- orthorhombic Cu2SiTe3 (Cmc21, No. 36): SevenNet-0 (machine-learned potential) mean atomic volume 27 Å3/atom
- monoclinic Ba4AsI5 (C2/m, No. 12): PET-OMat-S (machine-learned potential) mean atomic volume 51 Å3/atom
- cubic CaAg2In (Fm-3m, No. 225), under 6 GPa: rSCAN DOS near EF (about ±0.2 eV) 0.402 states/eV per atom, mean Fermi speed 8.273 10⁵ m/s
- CoCN2 (P63/mmc): HSE (remark: without LO-TO splitting) maximum zone-center phonon frequency (no LO-TO splitting) 2046 cm⁻¹
- hexagonal KGaSi (P63/mmc, No. 194): LDA mean atomic volume 25 Å3/atom
- monoclinic ordered Pb2CdSe2.5S0.5 (C2/m, No. 12): r²SCAN hole conductivity effective mass (directional harmonic mean) 0.237 m0, Γ-point frequency of the computational cell's topmost phonon branch 196.5 cm⁻¹
- 4H-Cu (P63/mmc): r²SCAN calculated density 9.194 g/cm³, avg. NN distance rNN 2.526 Å, unit-cell edge length a 2.526 Å, cell parameter along the c axis 8.312 Å, minimum distance from Cu to any other atom 2.526 Å; vs experimental value: Cu (fcc, Fm-3m): density 8.9 g/cm³
- CrCu3 (Pm-3m): rVV10 (remark: not the ground state) mean atomic volume 13 Å3/atom